Calculated properties

DFT-PBE run on rhombohedral HgCdSTe (R3m, no. 160) finished: cell volume per atom = 31 Å^3/atom
DFT-PBEsol run on (1 0 0)-oriented orthorhombic Hf2Mo2CN surface (Cmmm, no. 65), 3.5 Å slab finished: average distance from each atom to its closest neighbor = 2.089 angstrom, separation of the film's two opposite outermost atomic planes = 2.533 angstrom, minimum interatomic distance = 2.006 angstrom
HSE06@PBE run on (1 0 0)-oriented β-Ga2O3 surface (C2/m, no. 12), 6.0 Å slab finished: computed bandgap energy = 3.9 eV; vs expt.: bulk Ga2O3 (β, C2/m): optical gap = 4.7 eV (single crystal, (100) face, UV transmission)
DFT (LDA) run on (10-11)-oriented rhombohedral ordered Ge0.75Si0.25 surface (R-3m, no. 166), 3.4 Å thick hydrogen-passivated film finished: E_vac − E_CBM = 3.3 eV
DFT-PBEsol run on (1 1 0)-oriented tetragonal WAs surface (I41md, no. 109), 7.1 Å slab finished: near-Fermi-level density of states (DOS, window half-width ≈ 0.2 eV) = 0.594 states/eV per atom
GFN1-xTB (tight binding) run on monoclinic ordered Si2.5Ge1.5C (Cm, no. 8), substitutional Ga impurity at the Si site (site 3 of 5), 1 in every 15 substituted finished: near-Fermi-level density of states (DOS, window half-width ≈ 0.4 eV) = 0.122 states/eV per atom
DFT-PBEsol run on (0 1 0)-oriented rhombohedral CuAl3 surface (R-3m, no. 166), 5.6 Å slab finished: average distance from each atom to its closest neighbor = 2.556 angstrom, separation of the film's two opposite outermost atomic planes = 4.217 angstrom, minimum interatomic distance = 2.440 angstrom
DFT-PBEsol run on rhombohedral In2Ga3As4Sb (R3m, no. 160) finished: formation energy from the elements = -0.2 eV atom⁻¹